PBE predicts that the strontium ruthenium niobium oxide Sr₂RuNbO₆ (I4/m) has an a-axis length of 5.646 Å, a c-axis length of 8.043 Å, a density of 6.026 g/cm^3 and an average nearest-neighbor distance of 2.132 Å.

LDA gives the potassium tantalum niobium oxide K₂TaNbO₆ (P4/mmm) an a-axis length of 3.953 Å, a c-axis length of 7.906 Å, a density of 6.024 g/cm^3 and an average nearest-neighbor distance of 2.139 Å.

r2SCAN gives In2B2N3As (P-6m2) (remark: doubtful: it includes the strain energy of another functional's geometry) an E_f of 0.60 eV/atom.

PBE+D3(BJ) predicts that t-selenium (+1% (0001) biaxial strain) has a strain perpendicular to the (0001) plane of -0.494 %.

PET-OMat-S (machine-learned potential) predicts that Bi2 S3 Sb1 (P-3m1) has a mean atomic volume of 24.7 Å³ per atom.

PBE predicts that Au1 Sc1 Se1 Te1 (P3m1) (pressurized to 2 GPa) has a mean atomic volume of 27.6 Å³ per atom.

PBEsol gives the tantalum vanadium selenide TaVSe₅ (I4mm) (remark: doubtful) a mean atomic volume of 36.1 Å³ per atom.

PBE gives the hafnium zirconium nitride HfZr₄N₅ (C2/m) (shear strain of +1.5% between the [010] and [100] directions) a density of states within about 0.2 eV of the Fermi energy of 0.341 states/eV per atom, an E_strained − E_unstrained of 1.648 meV per atom and a tangential stress of 2.943 GPa.

WC predicts that B2 TiZn (Pm-3m) (-1.6% (001) biaxial strain) (remark: without LO-TO splitting) has a maximum zone-center phonon frequency (no LO-TO splitting) of 232 1/cm.

LDA gives the iron zinc telluride FeZnTe₂ (P-4m2) (remark: doubtful) a density of states within about 0.4 eV of the Fermi energy of 0.869 states/eV per atom.

r2SCAN gives the niobium manganese carbide NbMnC (I-4m2) a density of states within about 0.2 eV of the Fermi energy of 0.609 states/eV per atom, a spin polarization near EF of 4.96 % and a largest single-site spin moment (m_max) of 3.043 Bohr magnetons.

PBEsol predicts that As1 Au1 Li2 Te4 (P-42m) (-2.4% (110) biaxial strain) has a density of states within about 0.2 eV of the Fermi energy of 0.432 states/eV per atom, an E_strained − E_unstrained of 3.312 meV per atom and an average in-plane stress (σxx + σyy)/2 (tensile > 0) of -0.624 GPa.